TlBiF4 [P21/m]
functional: PBE0
ε_inf: 3.28
lowest Γ-point optical vibrational wavenumber: -60 cm⁻¹
highest zone-centre vibrational frequency including the LO shift: 404 cm⁻¹

CdGaSbTe [Pmn2_1, No. 31], gap: HSE06, wavelength: 589, thickness: 500
functional: r2SCAN with independent particles and HSE06's gap, at long wavelengths
static refractive index in the independent-particle approximation: 3.22
IPA birefringence Δn(0) in the static limit: 0.055